DFT results

Formula & Space group & Case & Functional & Remark & Result \\
\hline
rhombohedral titanium gallium carbide (Ti6GaC) & R-3, no. 148 & Br_i & DFT-r2SCAN & with the framework broken & E_bind (single Br interstitial) -1.61 eV \\
tetragonal zinc beryllium oxide (ZnBe3O4) & I-42m, no. 121 & Br_i & DFT-r2SCAN & - & E_bind (single Br interstitial) -8.20 eV; ΔV on adding one Br atom 23.8 Å3; net cell magnetic moment change ΔM for one added Br atom 1 μB \\
Sr4Ti3O10 & I4/mmm & interstitial Br & DFT-r2SCAN & with the framework broken & E_bind (single Br interstitial) -3.64 eV \\
orthorhombic zirconium nickel arsenide (Zr3NiAs2) & Pnma, no. 62 & Br_i & DFT-r2SCAN & - & E_bind (single Br interstitial) -1.60 eV; ΔV on adding one Br atom 27.7 Å3; net cell magnetic moment change ΔM for one added Br atom 0.00 μB \\